Calculated properties

Crystal & Space group & System & Method & Remark & Initial-state F 1s binding-energy shift from the perfect crystal (mean over 3 atoms 2.4 Å from the defect's centre) [eV] & Initial-state Ca 2p binding-energy shift from the perfect crystal (mean over 3 atoms 2.9 Å from the defect's centre) [eV] & Initial-state F 1s binding-energy shift from the perfect crystal (mean over 3 atoms 3.0 Å from the defect's centre) [eV] & Initial-state F 1s binding-energy shift from the perfect crystal (mean over 3 atoms 3.6 Å from the defect's centre) [eV] & Initial-state F 1s binding-energy shift from the perfect crystal (one atom 3.7 Å from the defect's centre) [eV] & Initial-state F 1s binding-energy shift from the perfect crystal (mean over 2 atoms 4.0 Å from the defect's centre) [eV] \\
\hline
calcium difluoride & Fm-3m & pair made of a lanthanum substitutional on calcium and a fluorine vacancy defect, charge 0 & r²SCAN & such values missed their lab check, which had only other elements & 0.42 & -0.31 & 0.48 & -0.14 & 0.33 & -0.04 \\